r2SCAN gives an O atom (bonded to 2 In and 1 Zn; 3.24 Å from the defect) at interstitial H (charge -1; as H on metal; nearest metals Ga at 1.6 Å, Zn at 2.9 Å, Ga at 3.2 Å, In at 3.2 Å and Ga at 3.3 Å) in amorphous form of InGaZnO4 (remark: not checked against measurements; a learned potential made the glass; usually not the lowest form at this charge; without the cell's charged background, about 0.2 eV higher per unit of positive charge; with the core hole its sign may differ) an initial-state O 1s binding-energy shift (relative to its element's mean in the defect-free film) of -0.06 eV and an initial-state O 1s binding-energy shift (relative to the same atom without the defect) of 0.07 eV. scalar-relativistic r²SCAN predicts that the isolated neutral K–Sn diatomic system (lowest state found, a positive value means Sn is the positive end of the dipole) has a dipole moment (0.6 Å apart) of -2.62 D, a dipole moment (0.7 Å apart) of -2.16 D, a dipole moment (0.8 Å apart) of -1.71 D, a dipole moment (0.9 Å apart) of -2.04 D, a dipole moment (1 Å apart) of -4.95 D and a dipole moment (1.1 Å apart) of -5.81 D.